Calculated properties

otherwise clean InP(111)A-2×2, reaction H2(g) + CH3* → H* + CH4(g) (exchange with a surface group; the molecule's H atom bonds to the surface group's C atom, and the rest of the molecule stays on the surface) at a surface In atom, a neighbouring P bears H, 1.80 nm² cell | r2SCAN+rVV10 | Bader charge of the reacting In atom at the transition state: 1.02 e | Bader charge of the reacting C atom at the transition state: -0.38 e